Calculated properties

Cl atom at the [1-210]-axis symmetric tilt grain boundary on the (20-21) plane of hcp Ru, area per solute atom of 0.72 nm² by r2SCAN (remark: not checked against measurements; the host has moments that may be an artifact) => ΔE_seg,FS from substitutional bulk Ru, solute in as-cleaved position, negative if bound -5.56 eV
Ru(0001)/bcc Ta(110) CSL heterointerface containing Nb, 1 solute per 0.76 nm², 6:5 surface unit cell match, twist angle 19.5°, Ta strain 0.2% and -1.8% by r2SCAN (remark: not checked against measurements; an idealized interface, with no sites tried inside the Ta; the conductor would break within itself first) => energy of segregation to the free tantalum fracture surface from substitutional solution in bulk ruthenium (negative when exothermic) 1.58 eV
Zr at the Ru(0001)/Ta-terminated WC-type TaN(0001) coincidence interface, 1 solute per 1.01 nm², 16:13 surface unit cell match, twist angle 13.9°, TaN strain 2.2% and 2.2% by r2SCAN (remark: not checked against measurements; an idealized interface, with no sites tried inside the TaN; the host has moments that may be an artifact; the conductor would break within itself first) => solute segregation energy to the free Ru fracture surface relative to a substitutional site in bulk Ru (negative if bound) -1.59 eV
P at the coincidence interface of Ru(0001) with two sheets of graphene, one solute atom per 0.82 nm², matched at 13:16 surface cells, rotated by 13.9°, graphene strained by -1% and -1% by r2SCAN+rVV10 (remark: not checked against measurements; an idealized interface, with no sites tried inside the graphene) => solute segregation energy to the free Ru fracture surface relative to a substitutional site in bulk Ru (negative if bound) -2.59 eV